First-principles data

When a surface Al atom (bonded to 5 O, and to N of the adsorbate; 1.9 Å below the adsorbate-free surface's top heavy atom) beside intact adsorbed pyridine on amorphous Al2O3 with 7.2 OH per nm² (coverage 0.90 per nm²) is calculated with HSE06 ΔSCF on r²SCAN+rVV10 geometries (remark: one small patch, and a learned potential made the glass; the surface is metastable, as it has a lower form), the Al 2p3/2 core-level shift with respect to the substrate line is 0.49 eV.